formula, system, theory, remark, ⁶⁹Ga principal hyperfine coupling constant (smallest in magnitude) [MHz], ⁶⁹Ga principal hyperfine coupling constant (second largest in magnitude) [MHz], largest-magnitude principal value of the ⁶⁹Ga hyperfine tensor [MHz]
GaN (gallium nitride), "Mo interstitial (Mo_i), charge +2, spin 1, about Cs symmetry, nucleus: Ga with 4 N at 1.94 to 1.96 Å, 3.68 Å from the atom with the most spin, mean of 2 alike", DFT-HSE06, the isotropic part lacks core polarization, 27.0, 27.4, 32.4